{"compound": "rhombohedral GeIBr", "space_group": "#166", "method": "HSE06+D3", "calculated minimum vertical gap between the valence and conduction bands [eV]": 2.81, "bandgap calculated with spin–orbit coupling (SOC) [eV]": 2.67, "calculated density [g/cm3]": 4.94, "energy above the convex hull of competing phases [meV per atom]": 13}
{"compound": "tetragonal Cu2BeGeS4(110) surface", "space_group": "#82", "method": "r²SCAN", "γ_surf [J/m2]": 0.98}
{"compound": "cubic strontium vanadium oxide (Sr3V5O12)", "space_group": "#230", "method": "Meep, on r2SCAN+U with the gap of HSE06", "wire-grid polarisation extinction ratio for 365 nm light [dB]": 6.6, "WGP transmittance at 365 nm [%]": 74}
{"compound": "rhombohedral thallium lanthanum sulfide (TlLaS2)", "space_group": "#166", "method": "r²SCAN", "lattice contribution to the thermal conductivity at 300 K, maximized over direction (Boltzmann equation, r2SCAN functional) [W/(m·K)]": 1.68}
{"compound": "tetragonal nickel zinc arsenide (Ni7ZnAs2)", "space_group": "#139", "method": "r²SCAN", "E_f [eV atom⁻¹]": -0.17}
{"compound": "trigonal strontium ruthenium oxide (SrRu2O6)", "space_group": "#162", "method": "r²SCAN", "lowest zone-centre optical mode frequency [cm-1]": 127}
{"compound": "triclinic gadolinium aluminum oxide (GdAl22O34)", "space_group": "#2", "method": "r²SCAN", "net magnetic moment μ [Bohr magnetons per atom]": 0.00}
{"compound": "zinc-blende GaN", "space_group": "F-43m", "method": "r²SCAN", "lattice contribution to the thermal conductivity at 300 K, maximized over direction (Boltzmann equation, r2SCAN functional) [W/(m·K)]": 224.07}
{"compound": "tetragonal zinc beryllium oxide (Zn3BeO4)", "space_group": "#121", "method": "r²SCAN", "bulk modulus B [GPa]": 166}
{"compound": "monoclinic MoO(PO4)", "space_group": "#9", "method": "r2SCAN+U", "maximum local moment m_max [Bohr magnetons]": 0.43, "saturation magnetization [T]": 0.00, "magnetic energy difference ΔE = E_other − EFM (lowest-energy other order) [meV per magnetic atom]": -6}
{"compound": "rhombohedral Mn-Co-Ga compound Mn4Co5Ga", "space_group": "#166", "system": "wavelength: 300, thickness: 10", "method": "r²SCAN", "CIELAB yellow-blue coordinate b*": -3, "chroma √(a*² + b*²)": 4, "flat-surface absorptance averaged over the solar spectrum [%]": 43, "luminous transmittance in daylight (10 nm film) [%]": 23, "spectral bandwidth of optical hyperbolicity [eV]": 0.00, "variation of reflectance R with polarisation at 300 nm [points]": 2}
{"compound": "orthorhombic iridium silicide (Ir2Si)", "space_group": "#62", "method": "GGA-PBEsol", "cell volume per atom [Å3/atom]": 13.3}